bare monoclinic HfO2(-111), O atom (bonded to C, and to Hf of the surface) of intact adsorbed acetic acid, coverage 0.76 per nm² by r²SCAN ΔSCF on r²SCAN+rVV10 geometries (remark: not checked against measurements; at best metastable, as a reacted form is lower) => O 1s binding energy shift relative to O bonded to C in gas-phase AcOH -1.92 eV, initial-state component of the O 1s binding energy shift with respect to O bound to C in gaseous AcOH 0.06 eV, O 1s core-level shift minus its initial-state part, relative to O bonded to C in gas-phase AcOH -1.98 eV
model structure 3 for the SiO2-on-Si(001) system, O atom (bonded to 2 Si at 1.62 to 1.65 Å with an angle of 132°; 3.1 Å from the defect's centre; 1.5 Å into the amorphous SiO2 from the interface) at a Si dangling bond (backed by three Si, a centre of the Pb family) (charge 0; spin moment 1 μB; 0.9 Å into the Si from the interface) in a stack by HSE06 ΔSCF (remark: atoms' shifts narrowly missed their lab check; one small model of the interface; the mean of any spin-split line) => O 1s binding energy shift relative to the average inside the defect-free amorphous SiO2 -0.83 eV
amorphous InGaZnO4 quenched at 3 K/ps, O atom (neighbours Ga at 1.88 Å (which has 4 O), Ga at 1.89 Å (3 O), Ga at 1.92 Å (4 O); 3.01 Å from the defect) at an O vacancy (charge 0; the missing O was bonded to 1 In and 2 Ga; nearest metals Ga at 1.7 Å, In at 1.9 Å, Ga at 2.4 Å, In at 3.3 Å and Ga at 3.4 Å) by r²SCAN ΔSCF (remark: not checked against measurements; a learned potential made the glass) => ΔBE(O 1s) relative to the O mean in the defect-free film 0.07 eV
dried amorphous SiO2, with strained, exposed Si and 1.4 free OH per nm², O atom (in C8H11O2Si; bonded to C and Si; one of 2 alike) of reacted SiPh(OMe)3 (split into C8H11O2Si (on O) and CH3O (on Si)), coverage 0.69 per nm² by HSE06 ΔSCF on r²SCAN+rVV10 geometries (remark: not checked against measurements; one small patch, and a learned potential made the glass; the surface is metastable, as it has a lower form; other products may be lower) => core-level O 1s binding-energy shift (relative to O bonded to C and Si in gaseous SiPh(OMe)3) -0.84 eV
amorphous In-Ga-Zn oxide (In:Ga:Zn = 1:3:2), O atom (neighbours Ga at 1.86 Å (which has 4 O), Zn at 1.97 Å (4 O), In at 2.14 Å (5 O); 2.59 Å from the defect) at an O vacancy holding two H (charge 0; as two H on metals; the missing O was bonded to 1 In, 1 Ga and 2 Zn; nearest metals Zn at 1.7 Å, Ga at 1.9 Å, Zn at 2.3 Å, In at 2.4 Å and Zn at 3.5 Å) by r²SCAN ΔSCF (remark: not checked against measurements; a learned potential made the glass) => ΔBE(O 1s) relative to the O mean in the defect-free film -0.09 eV
monoclinic ZrO2 in P21/c, Ag on Zr's site, charge -1, atom: O with 1 Ag at 1.96 Å and 2 Zr at 2.04 to 2.20 Å, 2.0 Å from the defect by r²SCAN ΔSCF (remark: such values missed their lab check) => O 1s BE shift referenced to the same crystallographic site in the pristine host -0.17 eV, O 1s core-level shift with respect to the site-averaged pristine bulk value -0.39 eV, O 1s initial-state CLS vs. the equivalent site in defect-free bulk 0.40 eV, final-state term of the O 1s CLS (referenced to the equivalent site in the defect-free bulk) -0.57 eV
non-crystalline In–Ga–Zn oxide with [In]:[Ga]:[Zn] = 2:1:3, O atom (neighbours Ga at 2.01 Å (which has 4 O), Ga at 2.01 Å (4 O), Zn at 2.06 Å (4 O), Zn at 2.14 Å (4 O); 2.21 Å from the defect) at an O vacancy (charge +2; the missing O was bonded to 1 In, 1 Ga and 2 Zn; nearest metals Zn at 2.1 Å, Zn at 2.2 Å, In at 2.4 Å, Ga at 2.5 Å and In at 3.0 Å) by r²SCAN ΔSCF (remark: not checked against measurements; a learned potential made the glass; without the cell's charged background, about 0.2 eV higher per unit of positive charge) => ΔBE(O 1s) relative to the O mean in the defect-free film 1.17 eV
non-crystalline In–Ga–Zn oxide with [In]:[Ga]:[Zn] = 3:1:2, O atom (of a hydroxyl; neighbours In at 2.13 Å (which has 5 O), In at 2.16 Å (6 O); H at 0.973 Å; 0.97 Å from the defect) at interstitial H (charge +1; as a hydroxyl; nearest metals In at 2.6 Å, In at 2.7 Å, Ga at 2.9 Å, In at 3.0 Å and Ga at 3.1 Å) by r²SCAN ΔSCF (remark: a learned potential made the glass; without the cell's charged background, about 0.2 eV higher per unit of positive charge) => ΔBE(O 1s) relative to the O mean in the defect-free film 1.82 eV
amorphous indium-zinc oxide (1:3 In:Zn), O atom (of those within 4 Å) whose 1s level changes most at an O vacancy holding one H (charge -1; with two electrons trapped on metals) by r²SCAN ΔSCF (remark: not checked against measurements; a learned potential made the glass; without the cell's charged background, about 0.2 eV higher per unit of positive charge; most sites may ionize in a larger cell; some sites include a lasting rearrangement of the glass; most sites are probably less stable than at charge +1) => site-averaged O 1s CLS (9 sites, site BE minus mean O BE in the defect-free film) -0.39 eV, lowest of 9 site-resolved oxygen 1s binding-energy shifts, with the oxygen mean in the defect-free film taken as zero -1.17 eV, O 1s core-level binding energy shift relative to the O average in the defect-free film (maximum over 9 sites) 0.77 eV
Al2SiO5 film on the GaN(0001) substrate, O atom (bonded to 1 Si at 1.66 Å and 1 Al at 1.71 Å with an angle of 145°; 1.2 Å into the amorphous Al2SiO5 from the interface at the N face (000-1) of GaN) in a stack by r²SCAN ΔSCF on HSE06 geometries (remark: atoms' shifts narrowly missed their lab check; one small model of the interface) => E_B − ⟨E_B⟩ for O 1s (average taken inside the amorphous Al2SiO5) -0.81 eV
HfSiO4/Si(001) stack, O atom (bonded to 1 Si at 1.64 Å and 2 Hf at 2.09 to 2.31 Å; 1.0 Å into the amorphous HfSiO4 from the interface) in a stack by HSE06 ΔSCF (remark: atoms' shifts narrowly missed their lab check; one small model of the interface) => E_B − ⟨E_B⟩ for O 1s (average taken inside the amorphous HfSiO4) -0.14 eV
non-crystalline In–Ga–Zn oxide with [In]:[Ga]:[Zn] = 2:1:1, O atom (neighbours In at 2.15 Å (which has 5 O), In at 2.17 Å (6 O), In at 2.18 Å (6 O), In at 2.45 Å (6 O)), no defects, quench #4 by HSE06 ΔSCF on r²SCAN geometries (remark: not checked against measurements; a learned potential made the glass) => ΔBE(O 1s) relative to the O mean in the defect-free film -0.56 eV
amorphous HfO2 on amorphous Al2O3, O atom (bonded to 3 Hf at 2.06 to 2.22 Å; 3.3 Å from the defect's centre; 2.6 Å into the amorphous HfO2 from the interface) at an O vacancy (charge +2; 0.3 Å into the amorphous Al2O3 from the interface) in a stack by PBEsol ΔSCF on HSE06 geometries (remark: atoms' shifts narrowly missed their lab check; one small model of the interface; includes a wider rearrangement of the stack; atoms move off their sites; the defect has rebonded away from its first site; not converged with the cell's size) => O 1s binding energy shift relative to the average inside the defect-free amorphous HfO2 0.75 eV, O 1s initial-state shift with respect to the average binding energy in the interior of the amorphous HfO2 without the defect 0.74 eV
Si0.5Ge0.5(001)/SiO2 heterostructure with the Si0.5Ge0.5 epitaxially strained to Si, O atom (bonded to 2 Si at 1.57 to 1.75 Å with an angle of 136°; 2.3 Å from the defect's centre; 3.1 Å into the amorphous SiO2 from the interface) at interstitial H (charge -1; 4.5 Å into the amorphous SiO2 from the interface) in a stack by HSE06 ΔSCF (remark: atoms' shifts narrowly missed their lab check; one small model of the interface; the alloy is an ordered stand-in) => O 1s binding energy shift relative to the average inside the defect-free amorphous SiO2 -2.71 eV
non-crystalline In–Ga–Zn oxide with [In]:[Ga]:[Zn] = 10:1:1, O atom (neighbours In at 2.11 Å (which has 6 O), In at 2.13 Å (4 O), In at 2.18 Å (6 O), In at 2.26 Å (5 O); 2.7 Å from the defect) at an O vacancy holding two H (charge 0; as two H on metals; the missing O was bonded to 4 In; nearest metals In at 2.1 Å, In at 2.2 Å, In at 2.3 Å, In at 2.3 Å and In at 3.4 Å) by r²SCAN ΔSCF (remark: not checked against measurements; a learned potential made the glass) => ΔBE(O 1s) relative to the O mean in the defect-free film 0.11 eV
1L MoS2 covered by amorphous HfO2, O atom (bonded to 3 Hf at 1.98 to 2.23 Å; 1.4 Å from the defect's centre; 4.5 Å into the amorphous HfO2 from the interface) at interstitial H (charge +1; 3.7 Å into the amorphous HfO2 from the interface) in a stack by HSE06 ΔSCF on HSE06+D3(BJ) geometries (remark: atoms' shifts narrowly missed their lab check; one small model of the interface) => O 1s binding energy shift relative to the average inside the defect-free amorphous HfO2 0.50 eV
amorphous gallium-zinc oxide (5:1 Ga:Zn), O atom (of a hydroxyl; neighbours Zn at 1.98 Å (which has 5 O), Ga at 2.11 Å (5 O), Ga at 2.18 Å (5 O); H at 0.969 Å; 0.97 Å from the defect) at interstitial H (charge +1; as a hydroxyl; nearest metals Ga at 2.4 Å, Zn at 2.4 Å, Ga at 2.6 Å, Ga at 3.1 Å and Ga at 3.2 Å) by LAK ΔSCF on r²SCAN geometries (remark: a learned potential made the glass; without the cell's charged background, about 0.2 eV higher per unit of positive charge) => ΔBE(O 1s) relative to the O mean in the defect-free film 1.53 eV
bilayer of a-HfO2 on top of a-SiO2, O atom (bonded to 1 Si at 1.61 Å and 1 Ti at 1.88 Å with an angle of 140°; bonded to the added Ti; 0.2 Å into the amorphous SiO2 from the interface) at Ti on Hf's site (charge -1; spin moment 1 μB; at the interface) in a stack by HSE06 ΔSCF (remark: atoms' shifts narrowly missed their lab check; one small model of the interface; the mean of any spin-split line; includes a wider rearrangement of the stack; includes this model's interface dipole) => O 1s binding energy shift relative to the average inside the defect-free amorphous HfO2 0.49 eV
amorphous In2O3, O atom (neighbours In at 2.16 Å (which has 5 O), In at 2.19 Å (5 O), In at 2.24 Å (5 O); 2.52 Å from the defect) at an O vacancy holding one H (charge -1; as H on metal; the missing O was bonded to 3 In; nearest metals In at 1.4 Å, In at 1.9 Å, In at 2.3 Å, In at 3.1 Å and In at 3.8 Å) by HSE06 ΔSCF on r²SCAN geometries (remark: not checked against measurements; a learned potential made the glass; metals trap two of the electrons, and in HSE06 such forms are almost never as stable as charge +1; without the cell's charged background, about 0.2 eV higher per unit of positive charge) => ΔBE(O 1s) relative to the O mean in the defect-free film -1.25 eV
monoclinic HfO2(010) between TiN(001) electrodes with 7.5 more O per nm², O atom (bonded to 1 Ti at 1.95 Å and 2 Hf at 2.13 to 2.17 Å; 1.6 Å from the defect's centre; 1.9 Å into the monoclinic HfO2(010) from the electrode's outer plane) at an O vacancy (2.1 Å into the monoclinic HfO2(010) from the electrode's outer plane) in a stack by r²SCAN ΔSCF (remark: atoms' shifts narrowly missed their lab check; one small model of the interface; includes a wider rearrangement of the stack; the shift's zero is unsure by a few tenths of an eV) => ΔBE(O 1s) vs. the defect-free m-HfO2(010) mean at 3–5.5 Å from the metal -0.10 eV
Al2O3 on GaN(0001), O atom (bonded to 3 Al at 1.73 to 1.84 Å; 1.4 Å from the defect's centre; 3.6 Å into the amorphous Al2O3 from the interface at the Ga face (0001) of GaN) at an O vacancy (charge +2; 2.7 Å into the amorphous Al2O3 from the interface at the Ga face (0001) of GaN) in a stack by r²SCAN ΔSCF on HSE06 geometries (remark: atoms' shifts narrowly missed their lab check; one small model of the interface; the glass has partly ordered; includes a wider rearrangement of the stack; atoms move off their sites) => O 1s binding energy shift relative to the average inside the defect-free amorphous Al2O3 0.78 eV